At the DFT-r2SCAN level, Ag diffusion via vacancies in Al [Fm-3m] (substitutional on the Al site, paired with V_Al) shows a m_Ag, lowest-energy state of 0 μB, a relaxation volume in the lowest-energy state of -2.8 Å³ and a shortest Ag-Al distance in the lowest-energy state of 2.80 Å.